With r²SCAN+rVV10, we obtain for FFeO3Te (space group P21/c, no. 14) a calculated energy gap of 1.9 eV.